{"compound": "Mg6Rh2Pd", "space_group": "P-3m1, #164", "method": "DFT-r2SCAN", "plasma energy ħω_p [eV]": 4.88, "√⟨v_F²⟩ [×10⁵ m/s]": 8.03, "resistivity–mean free path product (ρλ) [×10⁻¹⁶ Ω m²]": 17.5, "ħω_p,min [eV]": 4.20, "largest intraband plasma frequency [eV]": 5.19, "product of resistivity and electron mean free path along the most favourable axis [×10⁻¹⁶ Ω m²]": 15.8}
{"compound": "EuBe13", "space_group": "Fm-3c, #226", "method": "DFT-r2SCAN", "plasma energy ħω_p [eV]": 2.85, "√⟨v_F²⟩ [×10⁵ m/s]": 3.62, "resistivity–mean free path product (ρλ) [×10⁻¹⁶ Ω m²]": 24.9, "transport spin polarization Pt [%]": 1}